DFT results

When the fourth transition state in the aqueous cleavage of the Si-Ge bond of Si(GeH3)F2-GeH3 (a cluster model of SiGe) by F⁻ (3 further explicit waters, etchant at 1 mol/L, associative path; at this point: 2 H transfers) is calculated with ωB97M-V/SMD//B3LYP-D4, the IAO charge on the central Si atom is 1.70 e and the net atomic charge of the leaving Ge from IAO population analysis is -0.34 e.